Computed values

Calculations on TiPtCuZn (F-43m) with DFT-r2SCAN yield a rigidity modulus of 38.4 GPa, a Young's modulus of 107 GPa, a Poisson coefficient of 0.40, a crystal density of 10.9 g/cm^3, a bulk modulus −V(∂P/∂V) of 175 GPa and a universal elastic anisotropy index of 7.2.
Calculations on hexagonal MgSe2 (P63/mmc) with DFT-HSE06 yield a computed band gap of 0.7 eV.